Computed values

ordered PtSTe₀.₂₅Se₀.₇₅, Ga_Pt (next to 3 S and 3 Se) in a sheet, 25% Ga / DFT (r2SCAN) (remark: doubtful) / work function 6.48 eV
HfTe₂, Bi_Te in a sheet, 1 in 24 / DFT (PBE) / work function 4.78 eV
PbFI, neutral I vacancy in a sheet, under +1.5% of biaxial strain in its plane, 24-atom cell / DFT (PBE) (remark: doubtful) / work function 3.79 eV
ZrHfC (100) surface (Pmn2₁), 6.6 Å film / DFT (LDA) / work function 3.40 eV
NbP (110) surface (I4₁md), 7.0 Å film / DFT (PBEsol) / work function 3.99 eV
Sn₃CuO₄ (Pmm2), two-dimensional (2D) nanosheet, 1 layer / PBE+D3+U (remark: doubtful) / work function 4.86 eV
NbTa₂C₃ (001) surface (Immm), 14.3 Å film / DFT (PBE) / work function 4.11 eV
BiSr₂ (100) surface (I4/mmm), 10.1 Å film / PBE+D3 / work function 2.31 eV
NbAs (100) surface (I4₁md), 5.2 Å film / DFT (PBEsol) / work function 4.60 eV
Ni3Te2 (P21/m), (010) surface, 5.6 Å film / DFT (PBE) / work function 4.41 eV
IrO₂, (100)-cut slab, about 11 Å thick, with Se for the outermost O / DFT (PBEsol) / work function 4.97 eV
NiPdGe₂ (100) surface (Pmn2₁), 14.3 Å film / DFT (r2SCAN) / work function 4.64 eV
RuZrSi₂ (010) surface (Pmc2₁), 14.1 Å film / DFT (PBEsol) / work function 3.04 eV
L11 CuNi (112̄0) surface, 7.4 Å film / RPBE / work function 3.88 eV
TiZrHfN₃ (010) surface (Imm2), 4.5 Å film / DFT (PBE) / work function 2.70 eV
LaCu2In (Fm-3m), (110) surface, 7.2 Å film / DFT (PBEsol) / work function 3.23 eV